* a-InGaZnO4 (low density, 5.53 g/cc), O atom (bonded to 2 Ga and 1 Zn; 2.96 Å from the defect) at interstitial H (charge +1; as a hydroxyl; nearest metals Zn at 2.3 Å, Ga at 2.4 Å, Zn at 2.8 Å, Zn at 2.9 Å and Zn at 3.1 Å): HSE06 on r²SCAN geometries (remark: such values missed their lab check; a learned potential made the glass) oxygen-17 quadrupolar coupling C_Q 5.87 MHz